At the r2SCAN+rVV10 level, the etch step (*Ge)GeF3 + H2O(g) → *GeH + GeF3(OH)(g) (H2O breaking the last Ge-Ge back bond; once the site has reacted with 2 F2) on (111) surface of germanium with every outermost atom terminated by a single fluorine atom (in-plane cell area of 1.25 nm²) (remark: not checked against measurements; an adsorbed atom starts beneath the surface; may include the relief of strain in an etched pit; other bonds change too) shows a reaction energy (from the separated reactants to the separated products) of 0.16 eV, a reaction energy (from the separated reactants to the adsorbed products, before desorption) of -0.59 eV and a desorption energy of the gaseous product of 0.75 eV.
According to r2SCAN, vacancy-assisted Cd migration in zirconium disilicide (space group #63) (on Si's site, paired with a Si vacancy, axes c < a < b) (remark: not checked against measurements; activation energies built on it missed their lab check) has a migration barrier (within the (010) plane) of 1.27 eV, a upper bound on the migration barrier (in all three dimensions) of 2.44 eV and a top of the highest hop in which the guest moves (above the lowest guest-vacancy pair) of 0.73 eV.
According to HSE06 ΔSCF on r2SCAN+rVV10 geometries, an N atom (in C6H18HfN3; bonded to 2 C and Hf, and to Zr of the surface) of the adsorbed product of the step O-H* + Hf(NMe2)4 → O-Hf(NMe2)3* + HNMe2 on hydroxylated monoclinic ZrO2(001) surface (7.5 bridging OH/nm²) (coverage 0.93 × 10¹⁴ cm⁻²) (remark: not checked against measurements; the product may have lower forms) has a core-level N 1s binding-energy shift (relative to N bonded to 2 C and Hf in gaseous Hf(NMe2)4) of -0.08 eV.
According to rev-vdW-DF2//r2SCAN+rVV10, the reaction Al(N2H4)* + N2H4(g) → Al(N2H4)2* at a top Al atom (originally bonded to 6 F) on α-AlF3(01-12) at its sixfold site (1.92 nm² cell) (remark: not checked against measurements; a state may be metastable) has a reaction energy of the ligand's uptake of -0.03 eV.
At the ωB97M-V//r2SCAN+rVV10 level, the ligand transfer F* + B(CH3)3 → CH3* + BF(CH3)2, which hands CH3 to a top Ga atom (originally bonded to 5 F) on GaF3(01-12) at its fivefold site (2.01 nm² cell) (remark: r2SCAN+rVV10 missed its lab check on barriers; a lower path may exist) shows an activation barrier (from the adsorbed state) of 0.26 eV, a transition-state energy (relative to the separated reactants) of -0.48 eV and a reverse barrier (from the adsorbed products) of 0.72 eV.
At the LC-ωPBE-D3(BJ)/SMD//B3LYP-D4 with no outer waters level, the aqueous half-reaction [MoOF(OH)3(H2O)]⁻ + H⁺ + e⁻ ⇌ [MoF(OH)4(H2O)]⁻ (remark: the same calculation in ωB97M-V/SMD missed its lab check; the method's mean absolute error on like measurements is 0.44 V) shows a standard reduction potential vs SHE of -0.42 V.
At the DD-PBE0 level, an O vacancy holding one H in amorphous In-Sn oxide (In:Sn = 5:1) (mean over sites, Fermi level at the conduction band minimum, against ½O2 and ½H2) (remark: a learned potential made the glass; not checked against measurements) shows a formation energy (charge +1) of 2.72 eV.
At the PBE0-D3(BJ)/SMD//B3LYP-D4 level, HF2⁻-mediated Ti–O bond scission in the TiO2 model cluster Ti(OH)3-OTi(OH)3 in water (4 extra explicit H2O, [etchant] = 1 M, incoming ligand coordinates to the metal first) (remark: this method missed its lab check; includes the metal's uptake of water; the metal may hold too few waters; forms with a further bridge, which can be much lower, were left out) shows a Gibbs energy of the reactant complex relative to the separated reactants (25 °C) of 9.2 kJ/mol, a Gibbs energy of the first transition state relative to the separated reactants (Ti-F forms, 25 °C) of 4.6 kJ/mol, a Gibbs energy of the first intermediate relative to the separated reactants (with the bond whole and a new group other than water on the metal, 25 °C) of -25.5 kJ/mol, a Gibbs energy of the second transition state relative to the separated reactants (Ti-F forms, 25 °C) of -2.0 kJ/mol, a Gibbs energy of the second intermediate relative to the separated reactants (with the bond whole and a new group other than water on the metal, 25 °C) of -46.5 kJ/mol and a Gibbs energy of the third transition state relative to the separated reactants (Ti-O breaks, 25 °C) of 1.8 kJ/mol.
According to HSE06, a normal Ge-Ge bond near the interface between nitrided GeO2 and Ge(001) (a-GeO2 side, 0.1 Å from interface 2, local coordination 3 Ge + 1 O) (remark: one site in one model) has a net spin moment (charge state -1) of 1 μB, a shortest distance across the site, Ge-Ge (charge state -1) of 2.49 Å and a largest Hirshfeld spin of one atom, on Ge (charge state -1) of 0.32 μB.
According to ωB97X-D3(BJ), the gas-phase ligand-exchange reaction SiH2(CH3)2 + AlH3 → SiH3CH3 + AlH2(CH3) has a Si-H distance (new bond in the first product) of 1.49 Å, a Si-H Mayer bond order (new bond in the first product) of 0.95, a Hirshfeld charge on the Si in the first product of 0.31 e, a Al-C distance (new bond in the second product) of 1.95 Å, a Al-C Mayer bond order (new bond in the second product) of 1.07 and a Hirshfeld charge on the Al in the second product of 0.52 e.
According to r2SCAN ΔSCF on r2SCAN+rVV10 geometries, an F atom (bonded to Ti; accepting an H bond from O; one of 3 alike) of intact adsorbed TiF4 on amorphous HfO2 with 6.7 OH per nm² (coverage 0.84 per nm²) (remark: not checked against measurements; one small patch, and a learned potential made the glass; partly dissociated, with a bond stretched by over 18%; a bond of the surface opens) has a core-level F 1s binding-energy shift (relative to F bonded to Ti in gaseous TiF4) of -3.37 eV, an initial-state part of the F 1s shift (relative to F bonded to Ti in gaseous TiF4) of -1.98 eV and a final-state (screening) part of the F 1s shift (relative to F bonded to Ti in gaseous TiF4) of -1.39 eV.
According to RPBE on r2SCAN+rVV10 geometries, a shorted capacitor of polar (Pca21) Hf0.5Zr0.5O2 (111) between Ir(111) electrodes (6 cation planes thick, ordered alloy, fcc Ir strained to fit the film, abrupt single-domain model, polarization counted from cubic fluorite, with 1 O added for each outermost cation at its top interface, polarized toward the top interface) (remark: not checked against measurements; includes any change in the interface's reconstruction) has an energy change from the stoichiometric interface (relative to O2 at 0 K, uncorrected) of -1.25 eV per O added.